harmonic transition-state theory on rev-vdW-DF2 gives scission of SiClI3* into SiClI2* and I* on the (100) face of the δ phase of Ni2Si terminated by Ni (axes b < a < c) (remark: this method missed its lab check on barriers; the saddle has no imaginary mode on a rigid slab; the barrier may be too low, as DFT didn't follow the whole path; the saddle is mainly another motion than the bond's breaking) a log₁₀ of the forward rate constant k_f (s⁻¹) at 200 °C of 12.3, a log₁₀ of the forward rate constant k_f (s⁻¹) at 300 °C of 12.4, a log₁₀ of the forward rate constant k_f (s⁻¹) at 400 °C of 12.4 and a log10 γ at 300 °C, γ = reaction probability per gas-surface collision of 0.0.

harmonic transition-state theory on optB88-vdW//rev-vdW-DF2 predicts that the MoO2F2* + Si* → MoO2F* + SiF* step on the (110) surface of Mo (remark: the same calculation in rev-vdW-DF2 missed its lab check on barriers) has a lg(k_f/s⁻¹) at 200 °C, site-normalised, unit coverages of 8.2, a lg(k_f/s⁻¹) at 300 °C, site-normalised, unit coverages of 9.0, a lg(k_f/s⁻¹) at 400 °C, site-normalised, unit coverages of 9.5 and a log10 of the reverse rate constant in s⁻¹ at 300 °C, per site at unit coverages of 4.2.

harmonic transition-state theory on RPBE//rev-vdW-DF2 gives the reaction Me-amd* + O* → CH3NC(CH3)NCH2* + OH* on Ru(10-11) (Me-amd: N,N'-dimethylacetamidinate) a lg(k_f/s⁻¹) at 200 °C, site-normalised, unit coverages of -2.8, a lg(k_f/s⁻¹) at 300 °C, site-normalised, unit coverages of -0.1, a lg(k_f/s⁻¹) at 400 °C, site-normalised, unit coverages of 1.9 and a log10 of the reverse rate constant in s⁻¹ at 300 °C, per site at unit coverages of 0.1.

harmonic transition-state theory on rev-vdW-DF2 gives the decomposition step of surface-bound cyclic CH2CH2CH2CH2CH2CH2CH2CH to cyclic CH2CH2CH2CH2CH2CH2CHCH plus adsorbed H on Rh(211) (remark: this method missed its lab check on barriers) a log₁₀ of the forward rate constant k_f (s⁻¹) at 200 °C of 13.0, a log₁₀ of the forward rate constant k_f (s⁻¹) at 300 °C of 13.1, a log₁₀ of the forward rate constant k_f (s⁻¹) at 400 °C of 13.1 and a log10 of the reverse rate constant in s⁻¹ at 300 °C, per site at unit coverages of 6.6.

harmonic transition-state theory on r2SCAN+rVV10//rev-vdW-DF2 gives the reaction cyclo[C(CH2CH3)(SiI3)CHCHCHCH]* → cyclo[C(CH2CH3)(SiI2)CHCHCHCH]* + I* on Si-terminated CoSi2(111) (remark: the same calculation in rev-vdW-DF2 missed its lab check on barriers) a log₁₀ of the forward rate constant k_f (s⁻¹) at 200 °C of 9.0, a log₁₀ of the forward rate constant k_f (s⁻¹) at 300 °C of 9.7, a log₁₀ of the forward rate constant k_f (s⁻¹) at 400 °C of 10.2, a log10 of the reverse rate constant in s⁻¹ at 300 °C, per site at unit coverages of -6.3 and a log10 γ at 300 °C, γ = reaction probability per gas-surface collision of -2.0.

harmonic transition-state theory on rev-vdW-DF2 gives TiCl4* + SiCl3* → TiCl3* + SiCl4* on C54-TiSi2(111) (Si termination) (remark: this method missed its lab check on barriers; further bonds break past the saddle) a lg(k_f/s⁻¹) at 200 °C, site-normalised, unit coverages of 1.9, a lg(k_f/s⁻¹) at 300 °C, site-normalised, unit coverages of 3.9, a lg(k_f/s⁻¹) at 400 °C, site-normalised, unit coverages of 5.2 and a log10 of the reverse rate constant in s⁻¹ at 300 °C, per site at unit coverages of 9.3.

harmonic transition-state theory on RPBE//rev-vdW-DF2 predicts that the surface reaction Al(CH3)Cl_ads → Al(CH3)_ads + Cl_ads on IrAl(110), Al/Ir termination has a log₁₀ of the forward rate constant k_f (s⁻¹) at 200 °C of 9.8, a log₁₀ of the forward rate constant k_f (s⁻¹) at 300 °C of 10.3, a log₁₀ of the forward rate constant k_f (s⁻¹) at 400 °C of 10.6 and a log10 of the reverse rate constant in s⁻¹ at 300 °C, per site at unit coverages of 11.0.

harmonic transition-state theory on RPBE//rev-vdW-DF2 gives the reaction Al(CH3CH(CH2)CH3)3Cl* + TiCpCl2* → Al(CH3CH(CH2)CH3)2Cl* + Ti(CH3CH(CH2)CH3)CpCl2* on Al-terminated Al3Ti(110) (remark: further bonds break past the saddle) a lg(k_f/s⁻¹) at 200 °C, site-normalised, unit coverages of -10.9, a lg(k_f/s⁻¹) at 300 °C, site-normalised, unit coverages of -7.0, a lg(k_f/s⁻¹) at 400 °C, site-normalised, unit coverages of -4.2 and a log10 of the reverse rate constant in s⁻¹ at 300 °C, per site at unit coverages of 2.6.

harmonic transition-state theory on rev-vdW-DF2 predicts that the reaction MoI4* + Si* → MoI3* + SiI* on Si-terminated hexagonal MoSi2(10-11) (remark: this method missed its lab check on barriers; the surface itself rearranges; a lower path, on which other bonds change too, may exist) has a lg(k_f/s⁻¹) at 200 °C, site-normalised, unit coverages of 5.0, a lg(k_f/s⁻¹) at 300 °C, site-normalised, unit coverages of 6.4, a lg(k_f/s⁻¹) at 400 °C, site-normalised, unit coverages of 7.3 and a log10 of the reverse rate constant in s⁻¹ at 300 °C, per site at unit coverages of 4.0.

harmonic transition-state theory on rev-vdW-DF2 gives the reaction cyclo[C(CH2CH3)CH2CH2CH2CH2]* → cyclo[C(CH2CH3)CH2CH2CH2CH]* + H* on Ni/Si-terminated NiSi(111) (remark: this method missed its lab check on barriers) a log₁₀ of the forward rate constant k_f (s⁻¹) at 200 °C of 0.4, a log₁₀ of the forward rate constant k_f (s⁻¹) at 300 °C of 2.6, a log₁₀ of the forward rate constant k_f (s⁻¹) at 400 °C of 4.1 and a log10 of the reverse rate constant in s⁻¹ at 300 °C, per site at unit coverages of -0.7.

harmonic transition-state theory on RPBE//rev-vdW-DF2 gives MoO(NH2)(ad) → Mo(NH2)(ad) + O(ad) on β-Mo2N(001) (Mo/N-terminated) a log₁₀ of the forward rate constant k_f (s⁻¹) at 200 °C of -5.8, a log₁₀ of the forward rate constant k_f (s⁻¹) at 300 °C of -2.5, a log₁₀ of the forward rate constant k_f (s⁻¹) at 400 °C of -0.1 and a log10 of the reverse rate constant in s⁻¹ at 300 °C, per site at unit coverages of 12.0.

harmonic transition-state theory on RPBE//rev-vdW-DF2 gives the reaction Ir(C2H4)2(Cp)* → Ir(C2H4)(Cp)* + C2H4* on Ir(111) (remark: only an estimate, as no saddle converged; the reactant is unbound in this method, so this means little) a log₁₀ of the forward rate constant k_f (s⁻¹) at 200 °C of 1.1, a log₁₀ of the forward rate constant k_f (s⁻¹) at 300 °C of 3.6 and a log₁₀ of the forward rate constant k_f (s⁻¹) at 400 °C of 5.4.